Calculated properties

Crystal, Space group, System, observed, Functional, Remark, Surface energy [J/m2]
Ni5Li4Ga, P4/m, "(110) surface, 17.5 Å film", -, DFT (PBE), -, 1.22
WC-type VC, -, "(11-20) slab, 8.4-Å-thick slab", VC (Fm-3m): mean surface energy 1.35 J/m², DFT (r2SCAN), doubtful: it includes the strain energy of another functional's geometry, 2.89
ZrO2, Pca21, "(100) surface, 7.9 Å film", "ZrO2 (amorphous): mean surface energy 0.7 J/m² (surface enthalpy, derived from experimental data)", DFT (PBEsol), -, 1.37
W3Ta2, "Fmmm, orthorhombic", "(0 1 0) slab, 6.8-Å-thick slab", -, PET-OMat-S (machine-learned potential), -, 2.88
Al4HgNi, "R-3m, rhombohedral", "(11-20) slab, 6.2-Å-thick slab", -, DFT (PBEsol), -, 1.28
Al2CuCoRu2, "Cmmm, orthorhombic", "(1 0 0) slab, 8.2-Å-thick slab", -, DFT (r2SCAN), doubtful: it includes the strain energy of another functional's geometry, 2.28
ε-Ti2N, P42/mnm, "(001) surface, 7.6 Å film", -, PET-MAD-S 1.6 (machine-learned potential), -, 2.93
MgKAs, "P4/nmm, tetragonal", "(1 0 0) slab, 9.2-Å-thick slab", -, RPBE, doubtful: it includes the strain energy of another functional's geometry, 0.49
MgSiO3, C2/m, "(001) surface, 16.7 Å film", -, PBE+D3(BJ), doubtful: it includes the strain energy of another functional's geometry, 1.95
L12 GaFe3, "Pm-3m, cubic", "(1 1 1) slab, 4.2-Å-thick slab", -, DFT (r2SCAN), doubtful: it includes the strain energy of another functional's geometry, 1.92
NiAs-type CuSn, -, "(10-10) slab, 7.3-Å-thick slab", -, DFT (LDA), doubtful: it includes the strain energy of another functional's geometry, 1.14
L12 Ni3Pt, -, "(1 1 1) slab, 10.6-Å-thick slab", -, DFT (LDA), doubtful: it includes the strain energy of another functional's geometry, 2.32
corundum-type In2O3, "R-3c, rhombohedral", "(0001) slab, 4.9-Å-thick slab", -, PBE+D3(BJ), doubtful: it includes the strain energy of another functional's geometry, 1.36
K2Pb2PSb, P3m1, "(11-20) surface, 6.7 Å film", -, DFT (LDA), doubtful: it includes the strain energy of another functional's geometry, 0.41
Au2InSnBi2, R3m, "(11-20) surface, 9.4 Å film", -, SevenNet-0 (machine-learned potential), -, 0.23
RuAg, "P-6m2, hexagonal", "(11-20) slab, 8.1-Å-thick slab", -, DFT (LDA), doubtful: it includes the strain energy of another functional's geometry, 1.79
Al2GaAs2P, "Cm, monoclinic", "(0 1 0) slab, 8.0-Å-thick slab", -, AM05, doubtful: it includes the strain energy of another functional's geometry, 0.73
AuAl, P21/m, "(010) surface, 8.7 Å film", -, DFT (PBE), -, 1.01
MgGeN2, "P3m1, trigonal", "(11-20) slab, 9.6-Å-thick slab", -, PBE+D3, doubtful: it includes the strain energy of another functional's geometry, 1.41
delafossite CuInO2, R-3m, "(10-10) surface, 5.7 Å film", -, PET-OMAD-S (machine-learned potential), -, 1.32
In2Sc2YN5, "Imm2, orthorhombic", "(0 1 0) slab, 6.9-Å-thick slab", -, DFT (LDA), -, 1.15
zinc-blende BP, -, "(1 1 0) slab, 11.2-Å-thick slab", -, WC, doubtful: it includes the strain energy of another functional's geometry, 2.22
alpha-quartz SiO2, -, "(10-10) slab, 15.9-Å-thick slab", "surface energy 1.03 J/m² (quartz, single crystal, (10-10) face, fracture surface energy)", DFT (r2SCAN), -, 2.71
FeCo, "R-3m, rhombohedral", "(11-20) slab, 6.4-Å-thick slab", -, EAM (force field), -, 2.02
ScInO3, "P3m1, trigonal", "(11-20) slab, 8.4-Å-thick slab", -, MACE-MPA-0+D3(BJ) (machine-learned potential), -, 1.54
ordered TiGe0.5Si1.5, "C2, monoclinic", "(1 0 0) slab, 8.5-Å-thick slab", -, DFT (PBE), -, 1.66
AlBN2, R3m, "(11-20) surface, 5.7 Å film", -, MACE-MPA-0 (machine-learned potential), -, 0.46
chalcopyrite InCuSe2, "I-42d, tetragonal", "(1 1 0) slab, 6.1-Å-thick slab", -, PET-OMAD-S (machine-learned potential), -, 0.35
AlCuTi2, "Pmmm, orthorhombic", "(1 1 0) slab, 4.7-Å-thick slab", -, DFT (PBEsol), doubtful: it includes the strain energy of another functional's geometry, 2.07
Ga2CO, "R3m, rhombohedral", "(11-20) slab, 8.2-Å-thick slab", -, WC, doubtful: it includes the strain energy of another functional's geometry, 1.37
Co3Fe2, "I4/mmm, tetragonal", "(0 0 1) slab, 21.2-Å-thick slab", -, DFT (PBE), -, 2.34
Re3N, "P-6m2, hexagonal", "(11-20) slab, 8.4-Å-thick slab", -, PET-OMAD-S (machine-learned potential), -, 3.70